First-principles data

HISS gives Pt6AuSb (platinum gold antimonide) (space group Fm-3m) a computed bandgap energy of 0.00 eV.

DFT-HSE06 gives BaFeRhP2 (barium iron rhodium phosphide) (space group I-4m2) (+0.5% [001] uniaxial strain) a computed bandgap energy of 0.00 eV.